Calculated properties

DFT-PBE gives orthorhombic Ho3Mn11C4 (Cmmm) a formation energy of -0.07 eV per atom.
DFT-PBEsol predicts that rhombohedral ordered InP0.5As0.5 (R-3m) has a formation energy of -0.04 eV per atom.
DFT-r2SCAN gives monoclinic SrPbZrSnO6 (Pm) (remark: doubtful: it includes the strain energy of another functional's geometry) a formation energy of -2.64 eV per atom.
DFT-PBEsol predicts that trigonal In6P3As2Sb (P3m1) has a formation energy of -0.14 eV per atom.
PBE+U predicts that orthorhombic EuAl2Se4 (Cccm) has a formation energy of -1.52 eV per atom.
PET-OMat-S (machine-learned potential) predicts that cubic PtPdSi (F-43m) has a formation energy of -0.69 eV per atom.
SCAN gives rhombohedral Bi2FeAlO6 (R3) (remark: not the ground state; doubtful: it includes the strain energy of another functional's geometry) a formation energy of -1.83 eV per atom.
WC gives orthorhombic IrNiGeSi (Pmn2_1) (remark: doubtful: it includes the strain energy of another functional's geometry) a formation energy of -0.50 eV per atom.